[revTPSS] SnGe₂O₆ (space group C2/c): orientationally averaged effective hole mass (harmonic average) = 2.625 m₀